Simulation summary

tetragonal Sr4BiTeSBr in I-4m2 by HSE06 → theoretical Eg (direct) 1.713 eV
monoclinic Cd6Te5Se in Cm, +2.25% biaxial strain in the (010) plane by bond-order (force field) (remark: without LO-TO splitting) → highest-frequency Γ mode without LO–TO splitting 195 cm⁻¹
trigonal GaSiSb in P-3m1 by SevenNet-l3i5 (machine-learned potential) → isotropic shear modulus μ (Hill approximation) 20.17 GPa, isotropic Young's modulus in the Voigt–Reuss–Hill (VRH) scheme 53.44 GPa, single-crystal elastic constant C11 82.18 GPa, single-crystal elastic constant C12 40.82 GPa, single-crystal elastic constant C13 33.20 GPa, single-crystal elastic constant C33 78.89 GPa
post-perovskite CaSnO3 by PET-OMAD-S (machine-learned potential) → elastic Debye temperature θD 514.6 K
CdMg4S4Se in R3m by PET-MAD-S 1.6 (machine-learned potential) (remark: without LO-TO splitting) → highest-frequency Γ mode without LO–TO splitting 398 cm⁻¹
cubic Mn2OsSi in F-43m by OFR2 (remark: not the ground state) → magnetic moment 0.50 μB per atom
tetragonal Ge4SeTe3 in P4/mmm by PBEsol → formation energy from the elements -0.10 eV atom⁻¹
orthorhombic Sc3GaN4 in Pmmm by HSE06 → theoretical energy gap 1.58 eV